compound  symmetry  theory  result
Be₂BaGe₂O₇  Pmn2₁  HSE  calculated direct band gap 6.29 eV; calculated fundamental gap including spin–orbit effects 6.08 eV
SnMoHf  I4mm  r²SCAN  nearest-neighbour bond length d(Hf–Mo) 2.89 angstrom; nearest-neighbour bond length d(Mo–Sn) 2.92 angstrom
Y2Pt3CuSn4  P-4m2  r²SCAN  occupation n_4d per Y atom 2.0; occupied Y 4d band centre relative to EF -2.28 eV; occupation n_5d per Pt atom 9.1; occupied Pt 5d band centre relative to EF -3.77 eV; occupation n_3d per Cu atom 9.7; occupied Cu 3d band centre relative to EF -3.13 eV
AuCo₃Sb₁₂  R-3  r2SCAN+rVV10  Co atomic magnetic moment μ(Co) 0.36 Bohr magnetons
AlCu₃Ba₄  Pmm2  r²SCAN  ρ_calc 4.82 g cm⁻³
CdLiCsBr₄  P2₁/m  r2SCAN+rVV10  Vzz(Cs) -2.98 ×10²¹ V/m²; quadrupole asymmetry parameter for cesium 0.12; magnitude of e²qQ/h at the Cs site 0.247 MHz; highest-frequency Cs NQR line 0.053 MHz; Vzz(Li) 0.027 ×10²¹ V/m²; quadrupole asymmetry parameter for lithium 0.83
C₁₀H₁₂O₄  P-1  r2SCAN+rVV10  mean atoms-in-molecules (AIM) charge on C 0.38 e; mean atoms-in-molecules (AIM) charge on H 0.08 e; mean atoms-in-molecules (AIM) charge on O -1.19 e
HfSbS  C2/m  r²SCAN  magnitude of e²qQ/h at the Sb site 324 MHz; highest-frequency Sb NQR line 89.6 MHz; Vzz(S) 1.94 ×10²¹ V/m²; quadrupole asymmetry parameter for sulfur 0.36; magnitude of e²qQ/h at the S site 3.26 MHz; highest-frequency S NQR line 1.67 MHz